Calculated properties

r2SCAN+rVV10 gives Sb4Te3S3 (Pmc21) a calculated direct band gap of 0.51 eV.
r2SCAN+rVV10, against HSE06's band edges predicts that carbon substituting for nitrogen in monoclinic Sr2ZnAsN (P2_1/m, #11) has an ionisation energy of the defect's deepest level with respect to the closer band edge of 0.74 eV, a defect donor level below the conduction band edge of 1.24 eV, an acceptor level above the VBM of 0.74 eV, a classical barrier for nonradiative carrier capture of 0.12 eV and an acceptor-related photoluminescence band maximum ħω_max of 0.41 eV.